Computed values

Compound; Symmetry; Method; Density of states within about 0.2 eV of the Fermi energy [states/eV per atom]; Drude plasma energy ħω_p averaged over directions [eV]; ω_p (basal plane) [eV]; Unscreened plasma frequency along c [eV]; (ρλ)_avg over directions [10⁻¹⁶ Ω m²]; Basal-plane resistivity scaling figure of merit (ρ_0λ) [10⁻¹⁶ Ω m²]
Cu2CaSi2; I4/mmm, No. 139; PBEsol; 0.301; 5.896; 5.512; 6.598; 12.03; 13.78